{"compound": "amorphous multicomponent oxide with In, Ga and Zn cations in a mole ratio of 3:1:2", "system": "O atom (bonded to 1 In and 3 Zn; 3.10 Å from the defect) at an O vacancy holding two H (charge 0; as two H on metals; the missing O was bonded to 1 In and 2 Zn; nearest metals Zn at 2.0 Å, In at 2.0 Å, Zn at 2.3 Å, In at 3.2 Å and Ga at 3.5 Å)", "method": "LAK on r²SCAN geometries", "remark": "such values missed their lab check; a learned potential made the glass", "quadrupole coupling C_Q of ¹⁷O [MHz]": 2.27}
{"compound": "decomposition of surface-bound SiH₃N(CH₃)₂ to surface-bound SiH₂N(CH₃)₂ and H on Si-terminated IrSi(011) (b < a < c) bearing an Cl precoverage of 7.6 per nm²", "system": "surface cell area 1.57 nm²", "method": "harmonic transition-state theory on r²SCAN+rVV10//rev-vdW-DF2", "remark": "the same calculation in rev-vdW-DF2 missed its lab check on clean surfaces' barriers; the layer rearranges into a higher form than its reference, and a lower one may exist; any barrier to entering the layer is left out; may be too fast, as any rise to the separated fragments isn't counted", "log10 of the reaction probability per collision from the gas (300 °C, if the layer doesn't block it)": -6.7}
{"compound": "the aqueous equilibrium [Ce(H2O)9]⁴⁺ + SO4²⁻ ⇌ [Ce(SO4)(H2O)7]²⁺ + 2 H2O", "system": "ligand, in any protonation state: sulfate", "method": "LC-ωPBE-D3(BJ)/SMD//B3LYP-D4 with no outer waters", "remark": "the same calculation in ωB97M-V/SMD missed its lab check; the method's mean absolute error on like measurements is 10.4 log units", "log10 of the binding constant at 25 °C": 22.2}
{"compound": "amorphous Ga-Zn oxide (Ga:Zn = 1:1)", "system": "O atom (bonded to 1 Ga and 2 Zn; 3.18 Å from the defect) at interstitial H (charge -1; as a hydroxyl; nearest metals Zn at 2.4 Å, Zn at 2.4 Å, Zn at 2.6 Å, Zn at 2.7 Å and Zn at 3.2 Å)", "method": "r²SCAN", "remark": "not checked against measurements; a learned potential made the glass; metals trap two of the electrons; includes a lasting rearrangement of the glass; without the cell's charged background, about 0.2 eV higher per unit of positive charge; with the core hole its sign may differ", "initial-state O 1s binding-energy shift (relative to its element's mean in the defect-free film) [eV]": -0.31, "initial-state O 1s binding-energy shift (relative to the same atom without the defect) [eV]": 0.02}
{"compound": "GaAl3P4", "space_group": "P-43m", "system": "Rh on Al's site, an ordered alloy, with the pure elements as reservoirs", "method": "rev-vdW-DF2 with HSE06 band edges", "remark": "not checked against measurements", "formation energy with Fermi level in mid gap [eV]": 2.52, "most stable charge with Fermi level in mid gap [e]": 0.00}
{"compound": "a-In-Zn-O (cation ratio In:Zn = 2:1)", "system": "O atom (neighbours In at 2.13 Å (which has 5 O), In at 2.22 Å (5 O), In at 2.25 Å (5 O), In at 2.31 Å (6 O); 2.76 Å from the defect) at an O vacancy (charge +2; the missing O was bonded to 3 In; nearest metals In at 2.2 Å, In at 2.2 Å, In at 2.8 Å, In at 3.3 Å and In at 3.6 Å), broadened by 1 eV, energy scale aligned to the experimental peak of ZnO", "method": "r²SCAN with a full core hole", "remark": "such values missed their lab check; a learned potential made the glass; includes a lasting rearrangement of the glass", "onset of the O K-edge absorption (where the cross-section reaches 0.25 Mb) [eV]": 531.30, "centroid of the O K-edge absorption (over 528 to 548 eV) [eV]": 538.04, "peak energy of the O K-edge absorption (1st of 3 peaks) [eV]": 533.4, "peak energy of the O K-edge absorption (2nd of 3 peaks) [eV]": 538.6, "peak energy of the O K-edge absorption (3rd of 3 peaks) [eV]": 542.6}
{"compound": "lanthanum and tantalum co-doped ZrO₂, antipolar orthorhombic phase (Pbca), at 6.25% and 6.25% of cation sites, respectively", "system": "coherent with the (001) plane of the polar phase at +2% biaxial strain, in its own most stable orientation, one SQS supercell (Zr₂₈La₂Ta₂O₆₄)", "method": "r²SCAN+rVV10", "remark": "not checked against measurements", "energy relative to the polar Pca21 film [meV per formula unit]": -14.9}
{"compound": "unsaturated bond on a Ga atom bonded to three N atoms, close to the interface of SiO₂ on the polar faces of GaN", "system": "0.7 Å into the GaN from interface 1, the Ga face, (0001), of GaN against SiO2, total charge 0, reaction: among the atoms of Ga-H + HF, a step that breaks Ga-H and F-H and forms Ga-F, Ga-H and H-H", "method": "HSE", "remark": "one path at one site in one model; a more direct path may be much lower; an end point may not be fully relaxed; the path dips below its start; not checked against measurements", "forward barrier [eV]": 0.21}
{"compound": "HZO", "space_group": "Pc, monoclinic", "system": "fluorine substituting for oxygen paired with aluminum substituting for hafnium, polar orthorhombic phase, Hf and Zr in alternate (001) planes, charge +1, spin 1/2, on the O site with 2 Hf and 1 Zr at a mean 2.11 Å, about C1 symmetry, nucleus: Al with 5 O at 1.84 to 1.96 Å, part of the defect, 1.96 Å from the atom with the most spin", "method": "HSE", "remark": "a lower, rearranged state exists; the sign means little, as η is near 1", "quadrupole coupling eQVzz/h of ²⁷Al [MHz]": 3.93, "field-gradient asymmetry η": 0.99}
{"compound": "NO on the bare Ta-terminated θ-TaN(0001) surface", "system": "intact molecule, surface coverage 1.12 nm^-2", "method": "rev-vdW-DF2", "remark": "the surface is metastable, as it has a lower form; at best metastable, as a reacted form is lower in r2SCAN+rVV10", "shortest bond from adsorbate N to surface Ta [Å]": 2.00}
{"compound": "OH-terminated α-cristobalite SiO₂(101) with 4.9 single Si-OH groups per nm²", "system": "band of the Si-O stretch of OH bonded to Si (mixed with the motion of the slab's own bonds; the lower in wavenumber of 2 such; 2 modes per cell) at the reacting site after the step O-H* + SiMe3(OMe) → O-SiMe2(OMe)* + CH4, cell area 1.6 nm²", "method": "rev-vdW-DF2", "remark": "such values missed their lab check in r2SCAN+rVV10; the product may have lower forms", "harmonic wavenumber (intensity-weighted mean) [cm-1]": 905}
{"compound": "adsorbate-free Mo (110) facet", "system": "C atom (bonded to 2 H, N and C; one of 2 alike) of intact adsorbed SiH3(NEt2), adsorption density 0.89 nm⁻²", "method": "r²SCAN ΔSCF on r²SCAN+rVV10 geometries", "remark": "not checked against measurements; at best metastable, as a reacted form is lower", "core-level C 1s binding-energy shift (relative to C bonded to 2 H, N and C in gaseous SiH3(NEt2), after adding the adsorbate-free surface's work function) [eV]": -1.22, "initial-state part of the C 1s shift (relative to C bonded to 2 H, N and C in gaseous SiH3(NEt2), after adding the adsorbate-free surface's work function) [eV]": 1.11, "final-state (screening) part of the C 1s shift (relative to C bonded to 2 H, N and C in gaseous SiH3(NEt2), after adding the adsorbate-free surface's work function) [eV]": -2.33}